First-principles data

According to DFT-PBEsol, aluminum substituting for cobalt (next to 10 Co and 2 Ru) in RuCo6 (C2/m) (16.7% Al) (remark: doubtful) has a total spin moment m_s of the cell of 5.613 μB. At the DFT-PBEsol level, germanium substituting for aluminum in AlBN2 (R3m) (1 in 7) (remark: doubtful) shows a total spin moment m_s of the cell of 0.139 μB and a maximum atom-resolved spin moment of 0.006 μB.